compound, system, functional, remark, result
surface-bound SiCH3 on silicon-terminated NiSi2(111), -, rev-vdW-DF2, this method missed its lab check, E_f [CH4(g)/SiH4(g)/H2(g) reference] 0.11 eV
substrate-free 1L 2H-MoTe2 with one P adatom, -, r2SCAN+rVV10 + SOC, such values missed their lab check, (2+/1+) charge transition level above the VBM -0.54 eV; (2+/1+) charge transition level below the CBM 1.57 eV; defect level ε(+2/+1) with respect to the vacuum level -5.48 eV; (1+/0) charge transition level above the VBM -0.11 eV; (1+/0) charge transition level below the CBM 1.15 eV; defect level ε(+1/0) with respect to the vacuum level -5.06 eV
"fluorinated α-Al2O3(0001), with 15.3 bridging F per nm²", "etch step *AlF3 + *O + HF(g) + HF(g) → *AlF3-F + *O-H + HF(g) (HF splitting its H-F bond over AlF3 and O, with a second HF as the proton's relay), 1.37 nm² cell", r2SCAN+rVV10, -, "aluminum-fluorine distance in the transition-state geometry, for the bond that forms 1.89 angstrom; fluorine-hydrogen distance in the transition-state geometry, for the bond that forms 1.17 angstrom; oxygen-hydrogen distance in the transition-state geometry, for the bond that forms 1.22 angstrom; r‡(F-H), shorter of two cleaved bonds 1.13 angstrom; F-H interatomic distance at the saddle point, longer of two bonds the reaction breaks 1.25 angstrom; lower bound on the barrier's imaginary frequency along the reaction coordinate at the transition state 1121 cm-1"
adsorbed Al(N(CH3)2)2Br on the Al-terminated (110) surface of γ-TiAl, -, rev-vdW-DF2, this method missed its lab check, "energy of adsorption (negative = exothermic) -2.87 eV; formation energy referenced to solid Al and gas-phase HBr, CH4, NH3 and H2 -0.68 eV"